Computed values

Task: estimate the r²SCAN+rVV10 with HSE06 band edges result for C2/c ZnSiO3(110) on P42/mnm TiO2(100), fit 2.
Answer: valence offset (film less substrate) -0.658 eV and conduction offset (film less substrate) 1.52 eV

Task: estimate the r²SCAN+rVV10 with HSE06 band edges result for Pn-3m Ag2O(100) on Fm-3m NaBr(100).
Answer: valence offset (film less substrate) 1.83 eV and conduction offset (film less substrate) -2.47 eV

Q: What does r²SCAN+rVV10 with HSE06 band edges give for SiO2 (001) (I-42d) on top of rhombohedral AlF3 (01-12)?
A: The valence offset (film less substrate) is 1.64 eV and the conduction offset (film less substrate) is -1.28 eV.

Task: estimate the r²SCAN+rVV10 with HSE06 band edges result for tetragonal ZrO2 (100) on top of orthorhombic PtO2 (100), fit 2.
Answer: valence offset (film less substrate) -1.66 eV and conduction offset (film less substrate) 1.92 eV

Q: What does r²SCAN+rVV10 with HSE06 band edges give for tetragonal AlInAs2 (001) [zincblende (100)] on top of cubic ZnS (100)?
A: The valence offset (film less substrate) is 0.953 eV and the conduction offset (film less substrate) is -1.05 eV.

Q: What does r²SCAN+rVV10 with HSE06 band edges give for cubic Ge (110) on top of sulvanite-type Cu3TaTe4 (110), fit 2?
A: The valence offset (film less substrate) is 0.616 eV and the conduction offset (film less substrate) is -0.346 eV.

Q: What does r²SCAN+rVV10 with HSE06 band edges give for rhombohedral Al6Ge5 (10-11) on top of rhombohedral CaSnF6 (01-12)?
A: The valence offset (film less substrate) is 7.28 eV and the conduction offset (film less substrate) is 0.112 eV.

Q: What does r²SCAN+rVV10 with HSE06 band edges give for pyrochlore Lu2Sn2O7 (110) on top of tetragonal CuGaS2 (110)?
A: The valence offset (film less substrate) is -2.36 eV and the conduction offset (film less substrate) is -0.0881 eV.

Q: What does r²SCAN+rVV10 with HSE06 band edges give for I41/amd HfSiO4(110) on P41212 TeO2(101)?
A: The valence offset (film less substrate) is -1.66 eV and the conduction offset (film less substrate) is 1.50 eV.

Q: What does r²SCAN+rVV10 with HSE06 band edges give for Cmcm Ta3N5(001) on P-3m1 MgBr2(0001)?
A: The valence offset (film less substrate) is 3.08 eV and the conduction offset (film less substrate) is -0.143 eV.

Q: What does r²SCAN+rVV10 with HSE06 band edges give for I-42d CuAlTe2(001) on P63/mmc MoTe2(0001)?
A: The valence offset (film less substrate) is -0.713 eV and the conduction offset (film less substrate) is 0.190 eV.

Q: What does r²SCAN+rVV10 with HSE06 band edges give for I41/amd TiO2(112) on P-3m1 SrMg2As2(0001)?
A: The valence offset (film less substrate) is -3.43 eV and the conduction offset (film less substrate) is -1.69 eV.

Q: What does r²SCAN+rVV10 with HSE06 band edges give for tetragonal MgF2 (110) on top of cubic KCl (100)?
A: The valence offset (film less substrate) is -3.47 eV and the conduction offset (film less substrate) is -0.430 eV.

Task: estimate the r²SCAN+rVV10 with HSE06 band edges result for orthorhombic Cs2S3 (010) on top of monoclinic InTaO4 (110).
Answer: valence offset (film less substrate) 3.17 eV and conduction offset (film less substrate) 0.225 eV

Task: estimate the r²SCAN+rVV10 with HSE06 band edges result for α-Mg3Sb2 (10-11) on top of rhombohedral Al2O3 (0001).
Answer: valence offset (film less substrate) 3.16 eV and conduction offset (film less substrate) -4.52 eV

Task: estimate the r²SCAN+rVV10 with HSE06 band edges result for cubic RbCl (100) on top of trirutile ZnSb2O6 (100).
Answer: valence offset (film less substrate) -0.294 eV and conduction offset (film less substrate) 3.19 eV